{"formula": "orthorhombic MgSi₂YZn", "sg": "Pmmm, No. 47", "xc": "AM05", "mean density of states in a window of roughly ±0.4 eV centred on EF [states/eV per atom]": 0.329}
{"formula": "Ni2Ga2Al", "sg": "P-3m1", "case": "-0.5% biaxial strain in the (0001) plane", "xc": "optB86b-vdW", "mean density of states in a window of roughly ±0.2 eV centred on EF [states/eV per atom]": 0.270, "energy difference ΔE with respect to the unstrained lattice [meV atom⁻¹]": 0.761, "mean biaxial stress (tension positive) [GPa]": -1.518}